KClF (I4/mmm) by DFT (r2SCAN) => electron density of states mass 2.4 m_e, effective density of conduction states at 300 K 9.3e+19 per cm³, distance to the next conduction band 2.95 eV, hole mass 3.0 m_e, hole density of states mass 10 m_e, effective density of valence states at 300 K 8.1e+20 per cm³
β-vanadyl phosphate by DFT (r2SCAN) => electron density of states mass 7.9 m_e, effective density of conduction states at 300 K 5.6e+20 per cm³, distance to the next conduction band 0.01 eV, hole mass 3.1 m_e, hole density of states mass 5.9 m_e, effective density of valence states at 300 K 3.6e+20 per cm³
Pd2KO3 (R-3m) by DFT (r2SCAN) => electron density of states mass 13 m_e, effective density of conduction states at 300 K 1.1e+21 per cm³, distance to the next conduction band 0.00 eV, hole mass 2.4 m_e, hole density of states mass 7.2 m_e, effective density of valence states at 300 K 4.9e+20 per cm³
SnP3O9 (P-6c2) by DFT (r2SCAN) => electron density of states mass 5.9 m_e, effective density of conduction states at 300 K 3.6e+20 per cm³, distance to the next conduction band of its spin 0.00 eV, hole mass 1.7 m_e, hole density of states mass 6.8 m_e, effective density of valence states at 300 K 4.4e+20 per cm³
Mo3TlFr2F12 (R-3m) by r²SCAN+U => electron density of states mass 1.2 m_e, effective density of conduction states at 300 K 3.5e+19 per cm³, distance to the next conduction band of its spin 0.27 eV, distance to the conduction bottom of the other spin 0.13 eV, hole mass 4.2 m_e, hole density of states mass 4.6 m_e
Ag2Na3KSb2 (Pm) by r²SCAN+rVV10 => electron density of states mass 0.33 m_e, effective density of conduction states at 300 K 4.9e+18 per cm³, distance to the next conduction band 0.33 eV, hole mass 0.88 m_e, hole density of states mass 1.0 m_e, effective density of valence states at 300 K 2.6e+19 per cm³
C11H13CuN5O4 (P-1) by r²SCAN+rVV10 => electron density of states mass 15 m_e, effective density of conduction states at 300 K 1.4e+21 per cm³, distance to the next conduction band of its spin 1.82 eV, hole density of states mass 17 m_e, effective density of valence states at 300 K 1.8e+21 per cm³, distance to the next valence band of its spin 0.03 eV
C14H17BrN2 (P2_1) by r²SCAN+rVV10 => electron density of states mass 3.2 m_e, effective density of conduction states at 300 K 1.4e+20 per cm³, distance to the next conduction band 0.13 eV, hole mass 6.6 m_e, hole density of states mass 6.6 m_e, effective density of valence states at 300 K 4.2e+20 per cm³
C16H15N2O3P (P-1) by r²SCAN+rVV10 => electron density of states mass 8.2 m_e, effective density of conduction states at 300 K 5.9e+20 per cm³, distance to the next conduction band 0.00 eV, hole mass 15 m_e, hole density of states mass 10 m_e, effective density of valence states at 300 K 8.5e+20 per cm³
rubidium tetrafluoroaluminate (P4/mmm) by DFT (r2SCAN) => electron density of states mass 0.51 m_e, effective density of conduction states at 300 K 9.1e+18 per cm³, distance to the next conduction band 1.66 eV, hole mass 5.1 m_e, hole density of states mass 11 m_e, effective density of valence states at 300 K 9.5e+20 per cm³
PuY3Rb3O8 (R-3m) by DFT (r2SCAN) => electron density of states mass 8.1 m_e, effective density of conduction states at 300 K 5.8e+20 per cm³, distance to the next conduction band of its spin 0.04 eV, distance to the conduction bottom of the other spin 1.01 eV, hole mass 7.1 m_e, hole density of states mass 5.3 m_e
InBiK2O4 (P2/m) by DFT (r2SCAN) => electron density of states mass 0.65 m_e, effective density of conduction states at 300 K 1.3e+19 per cm³, distance to the next conduction band 1.15 eV, hole mass 1.8 m_e, hole density of states mass 2.0 m_e, effective density of valence states at 300 K 7e+19 per cm³
CuRaSi2O6 (I4/mmm) by DFT (r2SCAN) => electron density of states mass 17 m_e, effective density of conduction states at 300 K 1.7e+21 per cm³, distance to the next conduction band of its spin 1.81 eV, hole mass 18 m_e, hole density of states mass 21 m_e, effective density of valence states at 300 K 2.4e+21 per cm³
Cr2AgBaO8 (P-1) by DFT (r2SCAN) => electron density of states mass 16 m_e, effective density of conduction states at 300 K 1.6e+21 per cm³, distance to the next conduction band of its spin 0.11 eV, hole density of states mass 15 m_e, effective density of valence states at 300 K 1.5e+21 per cm³, distance to the next valence band of its spin 0.09 eV
ordered Mg0.5Hg0.5Se (Cm) by r²SCAN+rVV10 => electron density of states mass 0.14 m_e, effective density of conduction states at 300 K 1.3e+18 per cm³, distance to the next conduction band 2.93 eV, hole mass 0.90 m_e, hole density of states mass 3.2 m_e, effective density of valence states at 300 K 1.4e+20 per cm³
NpBa2O4 (I4/mmm) by DFT (r2SCAN) => electron density of states mass 1.2 m_e, effective density of conduction states at 300 K 3.2e+19 per cm³, distance to the next conduction band of its spin 0.13 eV, distance to the conduction bottom of the other spin 0.20 eV, hole mass 2.8 m_e, hole density of states mass 2.7 m_e
Bi6ScNb3O18 (P1) by DFT (r2SCAN) => electron density of states mass 2.0 m_e, effective density of conduction states at 300 K 7.4e+19 per cm³, distance to the next conduction band 0.40 eV, hole mass 5.4 m_e, hole density of states mass 7.6 m_e, effective density of valence states at 300 K 5.3e+20 per cm³
nickel dioxide (P6_3mc) by r²SCAN+U+rVV10 => electron density of states mass 2.9 m_e, effective density of conduction states at 300 K 1.3e+20 per cm³, distance to the next conduction band 0.42 eV, hole mass 3.8 m_e, hole density of states mass 13 m_e, effective density of valence states at 300 K 1.2e+21 per cm³
SnK2Se3 (P-1) by r²SCAN+rVV10 => electron density of states mass 0.44 m_e, effective density of conduction states at 300 K 7.4e+18 per cm³, distance to the next conduction band 0.39 eV, hole mass 1.9 m_e, hole density of states mass 4.2 m_e, effective density of valence states at 300 K 2.1e+20 per cm³
InAgRbBr6 (C2) by r²SCAN+rVV10 => electron density of states mass 6.6 m_e, effective density of conduction states at 300 K 4.2e+20 per cm³, distance to the next conduction band of its spin 2.25 eV, hole mass 18 m_e, hole density of states mass 12 m_e, effective density of valence states at 300 K 1e+21 per cm³
CuYSrSe3 (P2_1/m) by r²SCAN+rVV10 => electron density of states mass 1.2 m_e, effective density of conduction states at 300 K 3.5e+19 per cm³, distance to the next conduction band 0.56 eV, hole mass 1.2 m_e, hole density of states mass 3.4 m_e, effective density of valence states at 300 K 1.6e+20 per cm³
ordered BeTe0.5Se0.5 (P-4m2) by DFT (r2SCAN) => electron density of states mass 0.36 m_e, effective density of conduction states at 300 K 5.4e+18 per cm³, distance to the next conduction band 1.27 eV, hole mass 0.40 m_e, hole density of states mass 1.1 m_e, effective density of valence states at 300 K 2.7e+19 per cm³
MgCoO(PO4) (P-1) by r²SCAN+U => electron density of states mass 7.3 m_e, effective density of conduction states at 300 K 5e+20 per cm³, distance to the next conduction band of its spin 0.04 eV, distance to the conduction bottom of the other spin 0.08 eV, hole mass 1.2 m_e, hole density of states mass 1.2 m_e
ZrMgCl6 (P-31c) by r²SCAN+rVV10 => electron density of states mass 17 m_e, effective density of conduction states at 300 K 1.7e+21 per cm³, distance to the next conduction band 0.00 eV, hole mass 2.2 m_e, hole density of states mass 4.8 m_e, effective density of valence states at 300 K 2.6e+20 per cm³
CuBe2GaS4 (I-42m) by DFT (r2SCAN) => electron density of states mass 0.58 m_e, effective density of conduction states at 300 K 1.1e+19 per cm³, distance to the next conduction band 0.11 eV, hole mass 0.99 m_e, hole density of states mass 2.4 m_e, effective density of valence states at 300 K 9.5e+19 per cm³
ThCe4N5H4 (I-4) by DFT (r2SCAN) => electron density of states mass 9.3 m_e, effective density of conduction states at 300 K 7.1e+20 per cm³, distance to the next conduction band of its spin 0.01 eV, distance to the conduction bottom of the other spin 0.35 eV, hole density of states mass 21 m_e, effective density of valence states at 300 K 2.3e+21 per cm³
Sn12YbNa10 (I-43m) by DFT (r2SCAN) => electron density of states mass 2.8 m_e, effective density of conduction states at 300 K 1.2e+20 per cm³, distance to the next conduction band 0.22 eV, hole density of states mass 47 m_e, effective density of valence states at 300 K 8.2e+21 per cm³, distance to the next valence band 0.01 eV
VTl2RbCl5 (Immm) by r²SCAN+U+rVV10 => electron density of states mass 4.3 m_e, effective density of conduction states at 300 K 2.2e+20 per cm³, distance to the next conduction band of its spin 0.03 eV, hole mass 14 m_e, hole density of states mass 13 m_e, effective density of valence states at 300 K 1.2e+21 per cm³
HfCuTlSe3 (Cmcm) by DFT (r2SCAN) => electron density of states mass 1.2 m_e, effective density of conduction states at 300 K 3.3e+19 per cm³, distance to the next conduction band 0.00 eV, hole mass 0.54 m_e, hole density of states mass 1.3 m_e, effective density of valence states at 300 K 3.7e+19 per cm³
ScTlF4 (C2/c) by DFT (r2SCAN) => electron density of states mass 3.0 m_e, effective density of conduction states at 300 K 1.3e+20 per cm³, distance to the next conduction band 0.05 eV, hole mass 2.3 m_e, hole density of states mass 2.6 m_e, effective density of valence states at 300 K 1e+20 per cm³
CuCaLi3N2 (Imma) by DFT (r2SCAN) => electron density of states mass 1.2 m_e, effective density of conduction states at 300 K 3.2e+19 per cm³, distance to the next conduction band 0.00 eV, hole mass 1.5 m_e, hole density of states mass 2.9 m_e, effective density of valence states at 300 K 1.2e+20 per cm³
lead sesquioxide (Cmcm) by r²SCAN+rVV10 => electron density of states mass 0.52 m_e, effective density of conduction states at 300 K 9.4e+18 per cm³, distance to the next conduction band 1.37 eV, hole mass 1.8 m_e, hole density of states mass 3.1 m_e, effective density of valence states at 300 K 1.4e+20 per cm³